Simulation summary

When H/ZnO(10-10) (wurtzite, 1.5 H nm⁻² on the clean surface) (surface unit cell of 1.34 nm²) is calculated with r2SCAN+rVV10 (remark: from a provisional projection), the ICOHP_avg,before of retained O–Zn back bonds for surface O that ends up bonded to 1 added H is -2.56 eV and the final-state average ICOHP of the unbroken back bonds to Zn of surface O atoms having 1 added H neighbours is -1.57 eV.

When a restructured amorphous InGaZnO4 surface bearing OH groups following uptake of 0.9 HCl per nm² (surface unit cell of 1.16 nm²) is calculated with r2SCAN+rVV10 (remark: a rebuilt layer, which a real surface needn't reach; from a provisional projection; one patch of a glass that a learned potential made), the ICOHP_avg,before of retained O–Zn back bonds for surface O that ends up bonded to 1 added H is -2.15 eV and the final-state average ICOHP of the unbroken back bonds to Zn of surface O atoms having 1 added H neighbours is -1.47 eV.